{"formula": "non-crystalline InGaZnO₄ formed by cooling at 270 kelvin per picosecond", "case": "O atom (neighbours Ga at 1.87 Å (which has 4 O), Ga at 1.94 Å (5 O), Zn at 1.99 Å (6 O), Ga at 2.17 Å (4 O); 2.43 Å from the defect) at interstitial H (charge -1; as H on metal; nearest metals Ga at 1.6 Å, Ga at 2.2 Å, In at 2.2 Å, Ga at 2.8 Å and Zn at 3.0 Å)", "xc": "r²SCAN", "remark": "not checked against measurements; a learned potential made the glass; usually not the lowest form at this charge; without the cell's charged background, about 0.2 eV higher per unit of positive charge; with the core hole its sign may differ", "ΔE_B(O 1s, initial state) with respect to the pristine-film O average [eV]": -0.08, "initial-state ΔBE(O 1s) vs. the same atom without the defect [eV]": -0.76}
{"formula": "amorphous Al₂O₃ surface with an OH density of 7.2 nm⁻²", "case": "reaction O-H* + MoCl5 → O-MoCl4* + HCl at a full inhibitor layer of phenol (bound by phenol + OH* → C6H5O* + H2O; 3.6 per nm²), less one molecule per cell,, A = 1.11 nm² per cell", "xc": "r2SCAN+rVV10", "remark": "one patch of a glass that a learned potential made; the slab has a lower form", "q_Bader of the reacting O atom at the transition state [e]": -1.16, "q_Bader of the reacting H atom at the transition state [e]": 0.50, "q_Bader of the reacting Mo atom at the transition state [e]": 2.20, "q_Bader of the reacting Cl atom at the transition state [e]": -0.53}
{"formula": "otherwise H-passivated 4H-SiC(11-20)", "case": "reaction C3H8(g) → CH(CH3)2* + H* (dissociative adsorption; CH(CH3)2 goes to the Si atom and H to the C atom) at two bonded surface atoms (bare Si and bare C), A = 1.07 nm² per surface cell", "xc": "ωB97M-V//r2SCAN+rVV10", "remark": "not checked against measurements", "adsorption energy before reaction (negative if bound) [eV]": -0.49, "overall reaction energy, from the separated reactants to the product [eV]": -2.56}
{"formula": "amorphous phase of AlN", "case": "reaction Al-N + H2O → Al-OH + H-N of one molecule with one Al-N bond, scission of a representative 1.87 Å bond, with 4 N around the attacked aluminum and 3 Al around the leaving nitrogen, whose other bonds lie 110° and 114° from it", "xc": "PBE0-D3(BJ) on r2SCAN+rVV10 geometries", "remark": "a learned potential made the glass; the molecule falls apart with no barrier; the attacked bond doesn't fully break", "computed product-state energy gap of the cell at the Gamma point [eV]": 4.54}
{"formula": "3-atom Ag nanocluster on ML h-BN", "case": "lowest-lying isomer found, unreacted with the support", "xc": "GGA-PBEsol", "remark": "the same calculation in r2SCAN+rVV10 missed its lab check", "energy gain per atom on clustering of isolated adatoms (positive if clustering is favorable) [eV]": 1.07, "adatom detachment energy (one atom, final state an isolated adatom) [eV]": 1.10, "energy per metal atom referenced to the bulk phase of the metal [eV]": 1.89, "average energy per atom needed to remove all atoms of the cluster from the surface to vacuum as free atoms [eV]": 1.20}
{"formula": "the gas-phase dissociative ionization e⁻ + WBr → W + Br⁺ + 2 e⁻", "xc": "CCSD(T)//ωB97X-D3(BJ)", "remark": "not checked against measurements; includes a large, rough spin-orbit shift; a ground state's spin is unsure", "thermodynamic threshold (T = 0 K) [eV]": 15.20}
{"formula": "clean C54 TiSi₂(001) surface", "case": "Cl atom (bonded to B, and to Ti of the surface; one of 3 alike) of intact adsorbed BCl3, 0.64 nm⁻² coverage", "xc": "r2SCAN on r2SCAN+rVV10 geometries", "remark": "the thin slab distorts; the surface is metastable, as it has a lower form", "ground-state Bader charge of Cl [e]": -0.70, "final-state Bader charge of Cl, including the core-hole charge [e]": -0.07, "number of electrons gained by the adsorbate on core-hole formation from Bader analysis, which overestimates the charge transfer": 0.48, "difference between the highest and lowest initial-state Cl 2p3/2 shifts of like atoms [eV]": 0.19}
{"formula": "clean Co(0001)", "case": "ordered monolayer of the thiol C12H23F3S (R-SH → RS* + ½ H2, R = 12,12,12-trifluorododecyl), grafting density 3.81 molecules/nm², 1 per simulation cell", "xc": "BEEF-vdW on rev-vdW-DF2 geometries", "remark": "this kind of calculation missed its lab check; such changes were mostly too negative", "work function change upon coating [eV]": -0.88}
{"formula": "short-circuited Ru(0001)/Hf₀.₅Zr₀.₅O₂(111)/Ru(0001) capacitor with a polar Pca2_1 film", "case": "6 cation planes thick, ordered alloy, hcp Ru strained to fit the film, abrupt single-domain model, polarization counted from cubic fluorite, with Y in place of all the outermost cations and 1/2 O removed for each outermost cation at its top interface, at the bottom electrode", "xc": "LDA on r2SCAN+rVV10 geometries", "remark": "the same calculation in r2SCAN+rVV10 missed its lab check; includes any change in the interface's bonding", "n-type Schottky barrier for P away from the electrode relative to P toward it [eV]": -0.20}
{"formula": "the reaction Mo((CH3)3CN)N* → MoN* + (CH3)3CN* on Mo/N-terminated β-Mo2N(001)", "xc": "rev-vdW-DF2", "breaking Mo-N bond distance at the TS [Å]": 2.56, "rigid-slab imaginary frequency at the first-order saddle point, given as a positive number [cm^-1]": 62, "total net Bader charge of the adsorbed species in the TS geometry [e]": -1.21, "ZPE correction to the forward barrier [eV]": -0.03}
{"formula": "the reaction Rh(EtCp)(chd)(g) + 26 H2O(g) → Rh(s) + 13 CO2(g) + 69/2 H2(g)", "case": "chd: 1,3-cyclohexadiene", "xc": "CCSD(T) with measured sublimation enthalpies", "change in enthalpy on reaction, ΔH, at 298 K [eV]": 11.09}
{"formula": "C11b WSi₂ with Si substituted on W sites at the (114)[1-10] symmetric tilt grain boundary", "case": "in place of an tungsten atom 0.8 Å from the boundary plane, one antisite atom per 0.82 nm²", "xc": "r²SCAN", "remark": "not checked against measurements", "solute segregation energy, referenced to a substitutional site in bulk WSi₂ (negative values favour segregation) [eV]": -2.82}
{"formula": "gas-phase reaction SiPh(OMe)3 + H2O → SiPh(OH)(OMe)2 + MeOH", "xc": "ωB97M-V//PBE0-D3(BJ)", "remark": "not checked against measurements; the barrier from the reactants' complex may be much higher", "enthalpy of activation at 298 K (one step, relative to separated reactants) [kJ/mol]": 91.2, "ΔG^‡ at 298 K, 1 bar for one step, referenced to isolated reactants [kJ/mol]": 144, "ΔG^‡ at 500 K, 1 bar for one step, referenced to isolated reactants [kJ/mol]": 179, "ΔG^‡ at 700 K, 1 bar for one step, referenced to isolated reactants [kJ/mol]": 214}
{"formula": "the aqueous cleavage of the Si-N bond of Si(NH2)3-NH2 (a cluster model of silicon nitride) by acetic acid", "case": "3 further explicit waters, etchant at 1 mol/L, associative path", "xc": "ωB97M-V/C-PCM//B3LYP-D4", "remark": "this method missed its lab check", "ΔG(separated reactants → reactant complex) at 25 °C [kJ/mol]": 19.9, "free energy of the Si–O bond-forming transition state TS1 relative to the isolated reactants at 25 °C [kJ/mol]": 34.5, "relative Gibbs energy of the intermediate adduct (25 °C, separated reactants taken as zero) [kJ/mol]": -1.1, "ΔG of TS2 vs. separated reactants (Si–N cleavage, 25 °C) [kJ/mol]": 16.0, "Gibbs energy ΔG of the post-reactive complex relative to the reactants at infinite separation (25 °C) [kJ/mol]": -56.6}
{"formula": "appearance of Cl⁺ from gaseous MoOCl(OH) under electron impact (co-products: MoO(OH) + 2 e⁻)", "xc": "r2SCAN-D4//ωB97X-D3(BJ)", "remark": "not checked against measurements", "thermodynamic threshold (T = 0 K) [eV]": 17.39}
{"formula": "L12 Al₃Lu", "xc": "GGA-PBEsol", "remark": "not checked against measurements", "Sharvin conductance per unit area through the (001) plane [×10¹⁵ S/m²]": 0.602, "Sharvin conductance per unit area through the (110) plane [×10¹⁵ S/m²]": 0.598, "Sharvin conductance per unit area through the (111) plane [×10¹⁵ S/m²]": 0.574, "direction-averaged specific Sharvin conductance [×10¹⁵ S/m²]": 0.595}
{"formula": "dissociation step *Mo(CO)₄ → *Mo(CO)₃ + *CO on the (111) facet of Mo", "xc": "rev-vdW-DF2", "remark": "this method missed its lab check", "energy barrier for the surface reaction from the adsorbed initial state [eV]": 0.06}
{"formula": "CH₃CHCH₂ adsorbed on the Si-terminated NiSi₂(111) surface", "xc": "RPBE//rev-vdW-DF2", "remark": "the same calculation in rev-vdW-DF2 missed its lab check", "adsorption energy (negative values indicate binding) [eV]": -0.33, "formation energy (reference species: CH₄(g), H₂(g)) [eV]": 2.71}
{"formula": "slab model of the monoclinic HfO₂ (-111) surface (P21/c, free-standing, 6 cation layers)", "case": "bare, doped with 2 N for O and 1 O vacancy per 44 Å² cell, dopants in the second cation layer", "xc": "PBEsol on r2SCAN+rVV10 geometries", "remark": "not checked against measurements", "N solution energy E_sol (NH₃ as source, H₂O as by-product) [eV per N]": 2.860, "doping-induced change in the vacuum level difference (dopant-side surface minus opposite surface) [eV]": 0.29}
{"formula": "aqueous conversion of [Cu(C2F3O2)(H2O)5]⁺ (octahedral, doublet, ligand bound by 1 carboxyl O) to [Cu(C2F3O2)(H2O)4]⁺ (square pyramidal, doublet, ligand bound by 1 carboxyl O)", "case": "balanced by liquid water; ligand, in any protonation state: trifluoroacetate", "xc": "LC-ωPBE-D3(BJ)/SMD//B3LYP-D4 with no outer waters", "remark": "not checked against measurements", "ΔG° at 25 °C [kJ/mol]": -4.5}
{"formula": "amorphous 3:1:2 indium-gallium-zinc oxide", "case": "O atom (bonded to 2 In, 1 Ga and 1 Zn; 2.88 Å from the defect) at interstitial H (charge +1; as a hydroxyl; nearest metals Ga at 2.7 Å, In at 2.8 Å, In at 2.8 Å, In at 2.8 Å and Zn at 2.9 Å)", "xc": "r²SCAN", "remark": "not checked against measurements; a learned potential made the glass; includes a lasting rearrangement of the glass; without the cell's charged background, about 0.2 eV higher per unit of positive charge; with the core hole its sign may differ", "ΔE_B(O 1s, initial state) with respect to the pristine-film O average [eV]": -0.08, "initial-state ΔBE(O 1s) vs. the same atom without the defect [eV]": -0.14}
{"formula": "first intermediate in the aqueous cleavage of the Ge-N bond of Ge(OH)3-NH2 (a cluster model of the oxidised surface of a nitride of Ge) by OH⁻", "case": "3 further explicit waters, etchant at 1 mol/L, associative path; at this point: adduct", "xc": "ωB97M-V/SMD//B3LYP-D4", "Wiberg index of the scissile Ge–N bond to the leaving group": 0.76, "IAO partial charge of the central Ge [e]": 1.66, "intrinsic atomic orbital (IAO) charge of the departing nitrogen [e]": -0.96}
{"formula": "a-SiO₂ with a surface Si-CH₃ concentration of 4.1 × 10¹⁴ cm⁻²", "case": "etch step (*O)3Si(CH3) + HF(g) + NH3(g) → (*O)3SiF + CH4(g) + NH3(g) (HF replacing CH3, with NH3 as the proton's relay), initial coordination shell of the reacting Si: 3 O at 1.61, 1.64 and 1.66 Å plus 1 C at 1.84 Å, scissile bond 1.84 Å, supercell area 1.45 nm²", "xc": "rev-vdW-DF2//r2SCAN+rVV10", "remark": "not checked against measurements; may include the release of crowding strain; one patch of a glass that a learned potential made; one site of one small amorphous model", "ΔE (separated reactants → separated products) [eV]": -1.55, "reaction energy from separated reactants to adsorbed products [eV]": -1.85, "E(both gaseous products desorbed) − E(both adsorbed) [eV]": 0.30}
{"formula": "Pca2_1 ZrO₂(001) ferroelectric capacitor with RhAl(110) top and bottom electrodes in short circuit", "case": "thickness 8 cation planes, CsCl-structured RhAl strained in plane to the ferroelectric, atomically sharp interfaces, monodomain, polarization with respect to the cubic fluorite phase", "xc": "LDA on r2SCAN+rVV10 geometries", "remark": "the same calculation in r2SCAN+rVV10 missed its lab check; includes any change in the interface's bonding", "n-type Schottky barrier for P away from the electrode relative to P toward it [eV]": -0.20}